Q: What does rev-vdW-DF2 give for monolayer SnS2 on a polar monolayer of α-In2Se3-type In2Te3 (2×2 on √3×√3 cells, rotated by 30°, the polar layer strained to fit, the polar layer's dipole away from SnS2, which lies on its sixfold side) (remark: not checked against measurements; rough, as the gap is nearly or fully closed)?
A: The ΔV (vacuum above minus vacuum below) is -0.982 V.

Task: estimate the r2SCAN+rVV10 result for the ZrS$_{2}$/Ga$_{2}$Se$_{3}$ heterobilayer with polar α-In$_{2}$Se$_{3}$-type Ga$_{2}$Se$_{3}$ (1×1 on 1×1 cells, the polar layer strained to fit, the polar layer's dipole towards ZrS2, which lies on its fourfold side) (remark: not checked against measurements; rough, as the gap is nearly or fully closed).
Answer: ΔV (vacuum above minus vacuum below) 0.832 V

Task: estimate the DFT-r2SCAN result for α-In$_{2}$Se$_{3}$-type monolayer GaInTe$_{3}$ (Te-Ga-Te-In-Te, bottom to top) (the polar form is the one with its fourfold metal below, in the reversed form with its fourfold metal above, on the polar form's lattice) (remark: not checked against measurements; the reversed form is unstable).
Answer: ΔV (vacuum above minus vacuum below) 0.799 V

Task: estimate the r2SCAN+rVV10 result for monolayer WSe2 on a polar monolayer of α-In2Se3-type Ga2Se3 (2×2 on √3×√3 cells, rotated by 30°, the polar layer strained to fit, the polar layer's dipole towards WSe2, which lies on its fourfold side) (remark: not checked against measurements).
Answer: ΔV (vacuum above minus vacuum below) 1.220 V